DFT results

OH-terminated α-cristobalite SiO2(101), 4.9 single SiOH/nm², reaction O-Mn(EtCp)* + H2O → O-Mn(OH)* + EtCpH (co-reactant's ligand exchange; following O-H* + Mn(EtCp)2 → O-Mn(EtCp)* + EtCpH; the grafted Mn is bonded to one O and one OH of the surface), 1.63 nm² slab cell | RPBE//r²SCAN+rVV10 (remark: r2SCAN+rVV10 missed its lab check on barriers) | E_a from the adsorbed state: 0.36 eV | TS energy vs. separated reactants: 0.17 eV | reverse barrier from the adsorbed products: 0.57 eV | ΔE‡_overall, largest rise from any state to a subsequent one, desorption step included: 0.36 eV